Calculated properties

otherwise H-covered Si(001)-2×1 with rebonded SB steps, reaction SbH3(g) → SbH2* + H* (dissociative adsorption) at the two atoms of the upper terrace's last dimer (bare Si and bare Si), 4.73 nm² cell by r²SCAN+rVV10 → new Sb-Si bond length in the product 2.60 Å, new H-Si bond length in the product 1.49 Å